DFT results

## face-centred cubic Rh(111) / N / face-centred cubic Rh(111) stack with N at 12.4 × 10¹⁴ cm⁻², bottom-up stacking order, aligned close-packed rows, the two electrodes twinned with respect to each other
r²SCAN + Landauer transport results
remark: this method missed its lab check on sharp joins of pure metals; an idealized interface; it has moments that may be an artifact
resistance-area product: 0.827 fΩ m²
mean electron reflectance: 64.3 %
ballistic Landauer conductance per unit area: 0.7766 ×10¹⁵ S/m²

## F absorbed interstitially just beneath the NiSi(111) surface with Ni/Si termination, axes b < a < c, the most weakly bound atom of an adsorbed layer of 10.4 F atoms/nm² (8 per cell), with the others left on the surface, most stable site up to 2.15 Å deep
rev-vdW-DF2 results
remark: metastable, as a structure with another adatom moved lies lower
wavenumber ν̃ of the lowest of three localised fluorine vibrations in a static lattice: 151 1/cm
middle of the three vibrational frequencies of F (host atoms fixed): 320 1/cm
F vibrational frequency (highest of three modes, frozen lattice): 472 1/cm

## H-terminated Ge(100)-(2×1) (one H per dimer atom), band of the antisymmetric deformation of CH3 bonded to N (12 modes per cell) at the reacting site after the step Ge-H* + Hf(NMe2)4 → Ge-Hf(NMe2)3* + HNMe2, simulation cell of 1.3 nm²
GGA-PBEsol results
remark: not checked against measurements; the product may have lower forms
absolute IR intensity A per cell (E-field perpendicular to the surface): 24 km/mol

## amorphous InGaZnO4 of low density (4.75 g/cm³), In atom (neighbours O at 2.09, 2.10, 2.12, 2.13 and 2.13 Å; nearest metal Ga at 3.19 Å), defect-free, quenched sample 3
r²SCAN ΔSCF results
remark: not checked against measurements; a learned potential made the glass
In 3d core-level binding energy shift relative to the In average in the defect-free film: -0.35 eV

## gas-phase dissociation SiMeI → SiI + CH3
ωB97M-V//ωB97X-D3(BJ) results
remark: not checked against measurements
BDE(0 K): 3.11 eV

## bare m-HfO2(-111) surface, ordered monolayer of the alcohol C12H26O (R-OH → RO* + H*, R = dodecyl, H* on a surface anion), molecules packed at 2.29 per nm², 1 to a cell
rev-vdW-DF2 results
remark: this kind of calculation missed its lab check; such changes were mostly too negative
work function shift relative to the uncoated surface, from the vacuum potential step in the absence of band bending: -0.63 eV

## gas-phase dissociative electron attachment e⁻ + Cu(acac)(OH2) → Cu(OH2) + acac⁻, acac: acetylacetonato
ωB97M-V//ωB97X-D3(BJ) results
remark: not checked against measurements
minimum energy thermochemically required for the reaction at 0 K: 1.17 eV

## beta-Si3N4 in P63/m, C on Si's site next to Ti on Si's site, charge +1, C1 symmetry, local vibrational mode: the highest of 2, mainly a stretch of N-C
PBEsol at r²SCAN's lattice results
harmonic vibrational frequency: 1312 1/cm

## NiAl in Pm-3m, cubic, stretched along [111] with all other stress components relaxed to a constant 8 GPa hydrostatic pressure, stress and strain in excess of their hydrostatic values
RPBE results
remark: past the first instability in r2SCAN
true axial stress σt under 30% tensile strain: 24.7 GPa
true axial stress σt under 32.5% tensile strain: 24.2 GPa

## *RuO4 → *RuO3 + *O on Ru(0001) predosed with hydrogen to 11.8 atoms nm⁻², A = 1.02 nm²
rev-vdW-DF2 results
remark: this method missed its lab check on clean surfaces' barriers
TS energy vs. gas-phase reactant: -3.18 eV

## oxygen vacancy in amorphous In–Ga–O (In:Ga = 2:1), 3 sites averaged, 2 In and 2 Ga around the O site
HSE results
remark: a learned potential made the glass; probably too shallow; leaves out levels buried in the valence band; some of its traps are shallow in r2SCAN, and may ionise in a larger cell
occupied Kohn–Sham defect level relative to the CBM, q = 0: -1.42 eV

## hydroxylated α-Al2O3(0001), with 15.3 bridging OH per nm², reaction O-SiMe3* + ZnEt2 → O-ZnEt* + SiMe3Et (inhibitor's displacement; following O-H* + SiMe3(NMe2) → O-SiMe3* + HNMe2; the grafted Si is bonded to one O of the surface), 1.37 nm² cell
r²SCAN+rVV10 results
zero-point energy correction to the activation energy from the adsorbed state: -0.04 eV
ZPE correction to the apparent activation barrier, measured from the separated reactants: -0.05 eV
zero-point energy correction to the adsorption energy before reaction: -0.01 eV
difference in zero-point energy between the separated products and the separated reactants (products minus reactants): 0.02 eV